DFT results

When a Ga atom (bonded to 4 O at 1.81 to 1.89 Å) (the lower in coupling of 2 such) in a-InGaZnO4 at a low density of 4.75 g/cm³ (defect-free quenched configuration #7) is calculated with HSE06 on r2SCAN geometries (remark: such values missed their lab check; a learned potential made the glass), the ⁷¹Ga NMR quadrupolar coupling parameter C_Q is -17.7 MHz.